Simulation summary

* adsorbed MoO2F2 on Mo(110): r2SCAN+rVV10//rev-vdW-DF2 (remark: the same calculation in rev-vdW-DF2 missed its lab check on binding energies) harmonic-oscillator adsorption free energy at 10 Pa, 200 °C -3.17 eV, harmonic-oscillator adsorption free energy at 10 Pa, 300 °C -2.89 eV, harmonic-oscillator adsorption free energy at 10 Pa, 400 °C -2.62 eV
* gas-phase reaction MoOF4 + HOSiH2OSiH2OH → MoO(OSiH2OSiH2OH)F3 + HF, second reactant: a molecular model of a pair of neighbouring silanols; surface modeled: silica: transition-state theory with Eckart tunneling on PBE0-D3(BJ)//ωB97X-D3(BJ) (remark: not checked against measurements; a proton relay through the neighboring OH wasn't searched, and can be far lower) log10 k at 100 °C (high-pressure limit, k in cm³ molecule⁻¹ s⁻¹) -16.4, log10 k at 200 °C (high-pressure limit, k in cm³ molecule⁻¹ s⁻¹) -16.3, log10 k at 300 °C (high-pressure limit, k in cm³ molecule⁻¹ s⁻¹) -16.2, log10 k at 400 °C (high-pressure limit, k in cm³ molecule⁻¹ s⁻¹) -16.1
* CdBaGe (space group No. 194), r2SCAN-optimized geometry: LAK (remark: its Fermi surface is small, so slight doping could change this greatly) ballistic conductance per unit area across the (0001) plane 0.0177 ×10¹⁵ S/m², ballistic conductance per unit area across the (10-10) plane 0.0322 ×10¹⁵ S/m², ballistic conductance per unit area across the (11-20) plane 0.0323 ×10¹⁵ S/m², ballistic conductance per unit area across the (10-11) plane 0.0306 ×10¹⁵ S/m²
* α-quartz SiO2, interstitial N atom, defect charge 0, electron spin 1/2, point symmetry ~C1: DD-PBE0 on HSE06 geometries net spin magnetization summed over all N sites 0.35 electrons, net spin magnetization summed over all O sites 0.64 electrons, net spin magnetization summed over all Si sites 0.02 electrons
* reaction 10/13 Al3Ta(s) + Ta(CH3)3Cl2(g) → 0.4103 Al4C3(s) + 2/3 AlCl3(s) + 23/13 TaC(s) + 9/2 H2(g): RPBE//rev-vdW-DF2 (remark: this method missed its lab check, putting depositions too far uphill) ZPE-uncorrected reaction energy (electronic energies only) -0.50 eV, thermodynamic driving force as ΔG of reaction at 200 °C, each gas at 1 bar -2.67 eV, thermodynamic driving force as ΔG of reaction at 300 °C, each gas at 1 bar -2.96 eV, thermodynamic driving force as ΔG of reaction at 400 °C, each gas at 1 bar -3.25 eV
* gas-phase dissociation ZrEtCl2 → ZrCl2 + C2H5: PBE0-D3(BJ)//ωB97X-D3(BJ) (remark: not checked against measurements) BDE at 0 K 2.94 eV
* bare TiN(100), Si atom (in C3H9Si; bonded to 3 C, and to N of the surface) of the adsorbed product of the step SiMe3(NMe2) → SiMe3* + NMe2*, coverage 0.86 per nm²: r2SCAN ΔSCF on r2SCAN+rVV10 geometries (remark: its lab check passed, but had no case like this; the product may have lower forms; the hole is probably overscreened in this small cell) Si 2p3/2 core-electron binding energy (CEBE) from E_F on a scale anchored to one measured line 101.69 eV
* threefold-coordinated N with a dangling bond (bonded to three Ga) near the HfO2/GaN(0001) interface, d = 1.3 Å into GaN, interface 2: N-polar GaN(000-1)/HfO2: HSE (remark: one site in one model; the defect moves or rebonds away from this site) M_tot (spin) for charge state +1 0.00 Bohr magnetons, closest-neighbor bond length of the N atom, to O, charge state +1 1.478 Å, intrinsic atomic orbital (IAO) partial charge of N in charge state +1 -0.47 e